Calculated properties

With DFT-HSE06, we obtain for Sc4Ga2CN in P-3m1 an average DOS within approximately ±0.4 eV of the Fermi level of 0.296 states/eV per atom. With SOGGA, we obtain for the TlNiGaF6 (11-20) surface in P312 (10.4 Å film) a maximum local spin moment of 1.672 Bohr magnetons.